Simulation summary

intermetallic AgNiGaAl [P4mm] was studied in hybrid DFT (HSE06), where its calculated bandgap equals 0.00 eV.
intermetallic Sc6Co3NiZn2 [I4mm] was studied in DFT (r2SCAN) (remark: doubtful), where its transverse acoustic velocity vT in polycrystalline form equals 3.202 km s⁻¹ and its elastic Debye temperature θD equals 414.9 K.
Within r2SCAN+SOC, intermetallic IrIn6 [P4/mmm] (remark: doubtful) is found to have a DOS within ~0.2 eV of EF of 0.476 states/eV per atom.
ordered Mg0.4Cd0.2Hg0.4Te [R3m] was studied in DFT (r2SCAN), where its average electron effective mass equals 0.06 m₀.
Within hybrid DFT (HSE06), intermetallic CoRh2Pt [I-4m2] is found to have a calculated bandgap of 0.00 eV.
Within MN15, Sn2Bi2STe4 [R3m] (lattice parameters set to Ge2Bi2STe4 values) is found to have a calculated bandgap of 1.11 eV.
barium tantalum tin oxide (Ba2TaSnO6) [P4/mmm] (at 12 GPa) was studied in DFT (r2SCAN), where its DOS within ~0.2 eV of EF equals 0.288 states/eV per atom.
scandium copper silicide (ScCuSi) [P6_3/mmc] ((0001) plane strained biaxially by -0.8%) was studied in PET-MAD-S 1.6 (machine-learned potential), where its total energy per atom referenced to zero strain equals 1.431 meV per atom and its avg. in-plane stress (+ = tension) equals -1.834 GPa.